Formula, Symmetry, Case, Functional, Result
Co4PdS5, I-4, "double counting: fixed, bands: pbesol, kelvin: 600", "PBEsol+DMFT at 600 K with a fixed double counting, paramagnetic", "paramagnetic DMFT band gap 0.0 eV; mass renormalisation factor within DMFT 2.10; DMFT electronic specific heat coefficient per formula unit 67.8 mJ/(mol K²); largest long-time local moment (z component, paramagnetic DMFT) 0.92 Bohr magnetons; maximum DMFT instantaneous local moment √⟨m_z²⟩ 1.75 Bohr magnetons"
Mo2MnB2, "P4/mbm, #127", "double counting: fixed, bands: r2scan, kelvin: 600", "r2SCAN+DMFT at 600 K with a fixed double counting, paramagnetic", "paramagnetic DMFT band gap 0.0 eV; largest long-time local moment (z component, paramagnetic DMFT) 1.84 Bohr magnetons; maximum DMFT instantaneous local moment √⟨m_z²⟩ 2.51 Bohr magnetons"
NbMnP, "Pnma, #62", "double counting: fixed, bands: r2scan, kelvin: 600", "r2SCAN+DMFT at 600 K with a fixed double counting, paramagnetic", "paramagnetic DMFT band gap 0.0 eV; largest long-time local moment (z component, paramagnetic DMFT) 0.68 Bohr magnetons; maximum DMFT instantaneous local moment √⟨m_z²⟩ 1.99 Bohr magnetons"
Ba2Sr2MnFeTaWO12, "Cc, #9", "double counting: following, kelvin: 600", "PBEsol+DMFT at 600 K, paramagnetic", "paramagnetic DMFT band gap 0.0 eV; largest long-time local moment (z component, paramagnetic DMFT) 4.75 Bohr magnetons; maximum DMFT instantaneous local moment √⟨m_z²⟩ 4.78 Bohr magnetons"
Ti7TaFe8, "Pm-3m, #221", "double counting: fixed, bands: r2scan, kelvin: 600", "r2SCAN+DMFT at 600 K with a fixed double counting, paramagnetic", "paramagnetic DMFT band gap 0.0 eV; mass renormalisation factor within DMFT 1.28; DMFT electronic specific heat coefficient per formula unit 24.1 mJ/(mol K²); largest long-time local moment (z component, paramagnetic DMFT) 0.14 Bohr magnetons; maximum DMFT instantaneous local moment √⟨m_z²⟩ 1.59 Bohr magnetons"
FePdSb4, "P2_12_12, #18", "double counting: fixed, kelvin: 600", "PBEsol+DMFT at 600 K with a fixed double counting, paramagnetic", "paramagnetic DMFT band gap 0.0 eV; mass renormalisation factor within DMFT 1.43; DMFT electronic specific heat coefficient per formula unit 5.1 mJ/(mol K²); largest long-time local moment (z component, paramagnetic DMFT) 0.45 Bohr magnetons; maximum DMFT instantaneous local moment √⟨m_z²⟩ 1.77 Bohr magnetons"
TiTa15Fe32Al16, Im-3m, "double counting: fixed, bands: r2scan, kelvin: 600", "r2SCAN+DMFT at 600 K with a fixed double counting, paramagnetic", "paramagnetic DMFT band gap 0.0 eV; mass renormalisation factor within DMFT 1.22; DMFT electronic specific heat coefficient per formula unit 31.6 mJ/(mol K²); largest long-time local moment (z component, paramagnetic DMFT) 0.08 Bohr magnetons; maximum DMFT instantaneous local moment √⟨m_z²⟩ 1.55 Bohr magnetons"
marcasite-type NiSe2, -, "double counting: fixed, bands: r2scan, kelvin: 600", "r2SCAN+DMFT at 600 K with a fixed double counting, paramagnetic", "paramagnetic DMFT band gap 0.0 eV; largest long-time local moment (z component, paramagnetic DMFT) 0.40 Bohr magnetons; maximum DMFT instantaneous local moment √⟨m_z²⟩ 1.11 Bohr magnetons"
LaFe5P3, "Cmcm, #63", "double counting: fixed, bands: r2scan, kelvin: 600", "r2SCAN+DMFT at 600 K with a fixed double counting, paramagnetic", "paramagnetic DMFT band gap 0.0 eV; largest long-time local moment (z component, paramagnetic DMFT) 1.35 Bohr magnetons; maximum DMFT instantaneous local moment √⟨m_z²⟩ 2.08 Bohr magnetons"
NiFeSe4, P2/m, "double counting: fixed, bands: r2scan, kelvin: 600", "r2SCAN+DMFT at 600 K with a fixed double counting, paramagnetic", "paramagnetic DMFT band gap 0.0 eV; largest long-time local moment (z component, paramagnetic DMFT) 0.59 Bohr magnetons; maximum DMFT instantaneous local moment √⟨m_z²⟩ 1.37 Bohr magnetons"
SrRhCu, "Imma, #74", -, "PBEsol+DMFT at 600 K with a fixed double counting, paramagnetic", "paramagnetic DMFT band gap 0.0 eV; mass renormalisation factor within DMFT 1.13; DMFT electronic specific heat coefficient per formula unit 5.5 mJ/(mol K²); maximum DMFT instantaneous local moment √⟨m_z²⟩ 1.04 Bohr magnetons; largest long-time local moment (z component, paramagnetic DMFT) 0.09 Bohr magnetons"
PdVSe2, "C2/m, #12", "double counting: fixed, bands: r2scan, kelvin: 600", "r2SCAN+DMFT at 600 K with a fixed double counting, paramagnetic", "paramagnetic DMFT band gap 0.0 eV; largest long-time local moment (z component, paramagnetic DMFT) 1.91 Bohr magnetons; maximum DMFT instantaneous local moment √⟨m_z²⟩ 2.45 Bohr magnetons"
CrNb5WO4, P4/mmm, "double counting: following, bands: pbesol, kelvin: 600", "PBEsol+DMFT at 600 K, paramagnetic", paramagnetic DMFT band gap 0.0 eV; DMFT local moment m_loc on long timescales 2.38 Bohr magnetons; instantaneous local moment from dynamical mean-field theory 3 Bohr magnetons
ScZr2NbFe8, "P-4m2, #115", "double counting: fixed, bands: r2scan, kelvin: 600", "r2SCAN+DMFT at 600 K with a fixed double counting, paramagnetic", paramagnetic DMFT band gap 0.0 eV
orthorhombic perovskite ScVO3, -, "u: 8.0, double counting: following, bands: r2scan, kelvin: 600", "r2SCAN+DMFT at 600 K with U = 8 eV, paramagnetic", "paramagnetic DMFT band gap 1.8 eV; largest long-time local moment (z component, paramagnetic DMFT) 1.92 Bohr magnetons; maximum DMFT instantaneous local moment √⟨m_z²⟩ 2.11 Bohr magnetons"
MnNiSi2, "P2_1, #4", "double counting: fixed, bands: r2scan, kelvin: 600", "r2SCAN+DMFT at 600 K with a fixed double counting, paramagnetic", "paramagnetic DMFT band gap 0.0 eV; largest long-time local moment (z component, paramagnetic DMFT) 0.60 Bohr magnetons; maximum DMFT instantaneous local moment √⟨m_z²⟩ 1.89 Bohr magnetons"